| crystal | space group | system | method | volume per atom [Å³/atom] |
|---|---|---|---|---|
| Hf2TiN3 | I4/mmm | - | DFT-PBEsol | 11 |
| manganese rhodium bismuth antimonide (Mn2Rh2BiSb) | P-4m2, No. 115 | - | HSE03 | 20 |
| Zn5S4Te | Imm2, No. 44 | - | Stillinger-Weber (force field) | 22 |
| K2SiP2 | Ibam | - | MACE-MPA-0 (machine-learned potential) | 27 |
| La6As3PSe2 | C2, No. 5 | - | r2SCAN+SOC | 29 |
| TiIrZnAl intermetallic | F-43m, No. 216 | under uniaxial strain of -3% in the [111] direction | DFT-r2SCAN | 14 |
| Au2BaBP | I4mm, No. 107 | - | OFR2 | 22 |
| chromium indium boride (Cr2InB) | P6_3/mmc, No. 194 | - | mBEEF | 13 |
| magnesium cadmium mercury selenide (Mg2Cd2HgSe5) | Imm2, No. 44 | - | vdW-DF3-opt2 | 28 |
| Ca6PdSb2Au3 | Immm, No. 71 | - | DFT-PBEsol | 24 |
| Sr3Ca5As4 | C2 | - | DFT-r2SCAN | 29 |
| Zn3BeSTe3 | R3m, No. 160 | - | PET-OMat-S (machine-learned potential) | 25 |
| gadolinium aluminum carbide (Gd3AlC) | Pm-3m, No. 221 | - | r2SCAN-L | 24 |
| Cs2Li4PSb | Pmm2 | - | DFT-r2SCAN | 29 |
| HgCd3STe3 | P3m1, No. 156 | under uniaxial strain of -1.5% in the [11-20] direction | PET-MAD-S 1.6 (machine-learned potential) | 33 |
| W5Ru3 intermetallic | P-4m2, No. 115 | - | r2SCAN+SOC | 15 |